Calculated properties

When Fe₂F₅·2H₂O [#15] is calculated with r2SCAN+U (remark: without LO-TO splitting), the maximum zone-center phonon frequency (no LO-TO splitting) is 3666 1/cm.
When C₄H₆CuO₅ [#31] is calculated with r2SCAN+rVV10 (remark: without LO-TO splitting), the maximum zone-center phonon frequency (no LO-TO splitting) is 3595 1/cm.
When RbPrS₂ [#166] is calculated with r2SCAN+rVV10 (remark: without LO-TO splitting), the maximum zone-center phonon frequency (no LO-TO splitting) is 259 1/cm.
We ran r2SCAN on Ba2AlRuO6 [Fm-3m] (remark: without LO-TO splitting) and found that its maximum zone-center phonon frequency (no LO-TO splitting) is 723 1/cm.
When Ca₃(BO₃)As [#194] is calculated with r2SCAN (remark: without LO-TO splitting), the maximum zone-center phonon frequency (no LO-TO splitting) is 1299 1/cm.
We ran r2SCAN on Li₃Ca₂USe₆ [#12] (remark: without LO-TO splitting) and found that its maximum zone-center phonon frequency (no LO-TO splitting) is 267 1/cm.
When Sr₄Bi₂O [#11] is calculated with r2SCAN+rVV10 (remark: without LO-TO splitting), the maximum zone-center phonon frequency (no LO-TO splitting) is 414 1/cm.
We ran r2SCAN on BaAlSiH [#156] (remark: without LO-TO splitting) and found that its maximum zone-center phonon frequency (no LO-TO splitting) is 1309 1/cm.
We ran r2SCAN on Ba₃InRhO₆ [#167] (remark: without LO-TO splitting) and found that its maximum zone-center phonon frequency (no LO-TO splitting) is 546 1/cm.
We ran r2SCAN+rVV10 on C16H12NiO12 [P-1] (remark: without LO-TO splitting) and found that its maximum zone-center phonon frequency (no LO-TO splitting) is 3592 1/cm.
We ran r2SCAN on ordered Ge₀.₅Si₀.₅O₂ [#82] (remark: without LO-TO splitting) and found that its maximum zone-center phonon frequency (no LO-TO splitting) is 1030 1/cm.
We ran r2SCAN on Be₄TeO₇ [#216] (remark: without LO-TO splitting) and found that its maximum zone-center phonon frequency (no LO-TO splitting) is 986 1/cm.
When Ag2MgGeSe4 [I-4] is calculated with r2SCAN+rVV10 (remark: without LO-TO splitting), the maximum zone-center phonon frequency (no LO-TO splitting) is 287 1/cm.
When TmPdSn [#189] is calculated with r2SCAN (remark: without LO-TO splitting), the maximum zone-center phonon frequency (no LO-TO splitting) is 190 1/cm.
We ran r2SCAN on IrSb3 [Im-3] (remark: without LO-TO splitting) and found that its maximum zone-center phonon frequency (no LO-TO splitting) is 210 1/cm.
We ran r2SCAN on Bi₂InTaO₇ [#74] (remark: has imaginary modes; without LO-TO splitting) and found that its maximum zone-center phonon frequency (no LO-TO splitting) is 910 1/cm.